With r2SCAN+U, we obtain for ZrV$_{2}$O$_{5}$ (Cmcm, no. 63) (remark: the magnetic order is undecided) a largest site-resolved magnetic moment of 1.53 μB, a J$_{s}$ of 0.47 T and an E(lowest non-FM order) − E(FM) of 0.0 meV per magnetic atom.
With r2SCAN meta-GGA, we obtain for Ba$_{4}$Sc$_{2}$Cr$_{5}$HfGe$_{2}$VO$_{8}$ (P4/mmm, no. 123) (remark: the magnetic order is undecided) a largest site-resolved magnetic moment of 2.75 μB, a J$_{s}$ of 0.20 T and an absolute spin polarisation at the Fermi level of 52 %.
With HSE06 hybrid DFT, we obtain for AgMg2(PO4)2 (I4cm) a largest site-resolved magnetic moment of 0.54 μB, a J$_{s}$ of 0.00 T and an E(lowest non-FM order) − E(FM) of -59 meV per magnetic atom.
With r2SCAN meta-GGA, we obtain for NdNiO2 (P4/mmm) (remark: 4f moments left out) a largest site-resolved magnetic moment of 0.98 μB, a J$_{s}$ of 0.00 T, an absolute spin polarisation at the Fermi level of 0.00 % and an E(lowest non-FM order) − E(FM) of -65 meV per magnetic atom.